PBE0-D4//rev-vdW-DF2 run on sublimation 1/4 Cu4(C3H5O2)4(s) → CuC3H5O2(g) (C3H5O2 has SMILES CCC(=O)[O-]), molecular crystal, space group P-1, 2 formula units per primitive cell, an ordered model of a disordered crystal (remark: the same calculation in rev-vdW-DF2 missed its lab check on differences between like compounds; the crystal's bond lengths may be wrong, to judge by measurements) finished: ΔE_sub (static, no vibrations) = 263.9 kJ/mol, approximate solid-to-gas enthalpy change at 298 K (static energy change − 2RT) = 258.9 kJ/mol
rev-vdW-DF2 run on solid Ca(C2H12B2N)2(dme) (C2H12B2N has SMILES [BH3-][N+]([BH3-])(C)C), molecular crystal, space group P-1, 4 formula units per primitive cell (remark: this method missed its lab check on differences between like compounds; this functional's sublimation energies depend on the pseudopotentials) finished: ΔE_sub (static, no vibrations) = 127.2 kJ/mol, approximate solid-to-gas enthalpy change at 298 K (static energy change − 2RT) = 122.2 kJ/mol, negative of the intermolecular lattice energy = 135.4 kJ/mol, energy change on relaxing an isolated molecule from its crystal geometry = -8.2 kJ/mol
rev-vdW-DF2 run on solid Cu(C7H10)(C5F7O2) (C7H10 has SMILES C=C(C)C#CCC, C5F7O2 has SMILES O=C(C(F)=C([O-])C(F)(F)F)C(F)(F)F), molecular crystal, space group P21/c, 4 formula units per primitive cell (remark: this method missed its lab check on differences between like compounds; this functional's sublimation energies depend on the pseudopotentials) finished: ΔE_sub (static, no vibrations) = 112.5 kJ/mol, sublimation enthalpy ΔH_sub at 298 K = 107.6 kJ/mol, negative of the intermolecular lattice energy = 115.1 kJ/mol, energy change on relaxing an isolated molecule from its crystal geometry = -2.6 kJ/mol
r²SCAN+rVV10//rev-vdW-DF2 run on solid V(NMe2)4, molecular crystal, space group P-1, 4 formula units per primitive cell (remark: the same calculation in rev-vdW-DF2 missed its lab check on differences between like compounds) finished: ΔE_sub (static, no vibrations) = 93.5 kJ/mol, sublimation enthalpy ΔH_sub at 298 K = 89.3 kJ/mol
rev-vdW-DF2 run on Ti(C₇H₁₃BN)Cl₃(cr), molecular crystal, space group P21, 2 formula units per primitive cell (remark: this method missed its lab check on differences between like compounds; this functional's sublimation energies depend on the pseudopotentials) finished: ΔE_sub (static, no vibrations) = 101.5 kJ/mol, sublimation enthalpy ΔH_sub at 298 K = 97.4 kJ/mol, negative of the intermolecular lattice energy = 104.5 kJ/mol, energy change on relaxing an isolated molecule from its crystal geometry = -3.1 kJ/mol
r²SCAN+rVV10//rev-vdW-DF2 run on solid W(C16H20)H2 (C16H20 has SMILES CC(C)(c1ccc[cH-]1)C(C)(C)c1ccc[cH-]1), molecular crystal, space group C2/c, 4 formula units per primitive cell, hypothetical packing copied from the Mo analogue (remark: the same calculation in rev-vdW-DF2 missed its lab check on differences between like compounds) finished: ΔE_sub (static, no vibrations) = 130.1 kJ/mol, approximate solid-to-gas enthalpy change at 298 K (static energy change − 2RT) = 125.2 kJ/mol
r²SCAN-D4//rev-vdW-DF2 run on solid Ru(C14H16) (C14H16 has SMILES CC(CCc1ccc[cH-]1)c1ccc[cH-]1), molecular crystal, space group P21/c, 4 formula units per primitive cell, hypothetical packing copied from the Fe analogue (remark: the same calculation in rev-vdW-DF2 missed its lab check on differences between like compounds) finished: ΔE_sub (static, no vibrations) = 95.8 kJ/mol, approximate solid-to-gas enthalpy change at 298 K (static energy change − 2RT) = 90.9 kJ/mol, D4 vdW part of the vibrationless sublimation energy = 60.5 kJ/mol
r²SCAN+rVV10//rev-vdW-DF2 run on Si₂I₆(cr), molecular crystal, space group Pnma, 4 formula units per primitive cell (remark: the same calculation in rev-vdW-DF2 missed its lab check on differences between like compounds) finished: ΔE_sub (static, no vibrations) = 107.3 kJ/mol, sublimation enthalpy ΔH_sub at 298 K = 102.4 kJ/mol